According to HSE06 hybrid DFT, Ba$_2$SrMg$_2$As$_4$ in C2/m has a mixing energy relative to Ba$_3$Mg$_2$As$_4$ and Sr$_3$Mg$_2$As$_4$ in the C2/m structure of -14.49 meV/atom.
According to HSE06 hybrid DFT, trigonal BaSi$_2$ in P$\bar{3}$m1 (+1.2% [0001] uniaxial strain) has a D(E) averaged from about 0.2 eV below to about 0.2 eV above E$_F$ of 0.194 states/eV per atom, an average Fermi velocity of 6.071 10⁵ m/s, a strain energy per atom of 0.875 meV/atom and a uniaxial tensile stress (negative in compression) of 0.952 GPa.
According to RS-DDH, KSeO$_2$Cl in P2$_1$/m has a calculated smallest valence-to-conduction band gap at the same k-point of 3.513 eV.
According to r2SCAN meta-GGA, Mg$_2$CdHgS$_2$Se$_2$ in Pmm2 (+3% equibiaxial strain in (010)) has a calculated smallest valence-to-conduction band gap at the same k-point of 1.489 eV.
At the DFT (PBEsol) level, InGa$_2$AlAs$_4$ in P3m1 (remark: without LO-TO splitting) shows a highest optical phonon frequency at Γ of 361 1/cm.
According to HSE06 hybrid DFT, BaSnSSe in Pmm2 has a calculated density of 4.776 g/cm^3, an average nearest-neighbor distance of 2.894 Å, an a-axis lattice constant of 4.338 Å, a unit-cell edge length b of 6.115 Å, a unit-cell parameter c of 4.811 Å and a ⟨d⟩ from the Ba site to its 6 NNs of 3.202 Å.
At the r2SCAN meta-GGA level, ZrCu$_2$Ga in Fm$\bar{3}$m (remark: without LO-TO splitting) shows a highest optical phonon frequency at Γ of 214 1/cm.
According to DFT-LDA, BaMg$_2$Cu$_2$ in I4/mmm (remark: without LO-TO splitting) has a highest optical phonon frequency at Γ of 262 1/cm.
At the r2SCAN meta-GGA level, In2PbBr6 in R3 shows a conduction-band effective mass of 0.99 m₀.
At the HISS level, La$_3$Ni$_2$Au in P4/mmm (in the unit cell of Y$_3$Ni$_2$Au) shows a D(E) averaged from about 0.2 eV below to about 0.2 eV above E$_F$ of 0.617 states/eV per atom.
At the DFT (PBEsol) level, CaMg$_2$BiAs in P3m1 (remark: doubtful) shows a mean electronic dielectric constant ε$_∞$ of 11.71 and a directionally averaged long-wavelength refractive index of 3.421.
At the PET-OMat-S (machine-learned potential) level, wurtzite CdSe in P63mc (-1% biaxial strain in the (0001) plane) shows a strain energy per atom of 1.514 meV/atom and an average in-plane normal stress (+ tensile, − compressive) of -0.813 GPa.
At the sX-LDA level, K$_2$HOCl in P2$_1$/m (+2% [001] uniaxial strain) shows a calculated smallest valence-to-conduction band gap at the same k-point of 5.003 eV.
According to SCAN, Lu2Ga in I4/mmm has a formation energy per atom of -0.4 eV per atom.
At the HSE06 hybrid DFT level, Ta4NiCo in I422 (+0.5% uniaxial strain along [001]) (remark: without LO-TO splitting) shows a highest optical phonon frequency at Γ of 334 1/cm.
At the HISS level, IrO2 in P42/mnm (-1% uniaxial strain along [100]) shows a D(E) averaged from about 0.2 eV below to about 0.2 eV above E$_F$ of 0.358 states/eV per atom, a strain energy per atom of 0.435 meV/atom and a uniaxial tensile stress (negative in compression) of -1.334 GPa.
At the DFT (PBEsol) level, Zn2Al7 in P-31m (remark: without LO-TO splitting) shows a highest optical phonon frequency at Γ of 297 1/cm.
At the r2SCAN meta-GGA level, NaPbCl$_3$ in Pm shows a formation energy per atom of -1.6 eV per atom.
At the PET-OMat-S (machine-learned potential) level, In6N5As in P31m shows a formation energy per atom of 0.1 eV per atom.
At the HSE06 hybrid DFT level, Rb$_2$HgSe in Fm$\bar{3}$m (in the unit cell of Cs$_2$HgSe) shows a calculated smallest valence-to-conduction band gap at the same k-point of 2.450 eV.
According to DFT-LDA, AlTiSiN in P6$_3$mc (remark: doubtful: it includes the strain energy of another functional's geometry) has a formation energy per atom of -0.7 eV per atom.
At the revTPSS level, AlGa$_3$P$_4$ in P3m1 shows a calculated smallest valence-to-conduction band gap at the same k-point of 1.593 eV.
According to DFT (PBEsol), ScTeH in P-6m2 has a Θ$_D$ (elastic) of 427.9 K.
According to HSE06 hybrid DFT, MgHgSeTe in Cm has a hole effective mass (harmonic mean over directions) of 0.231 m₀.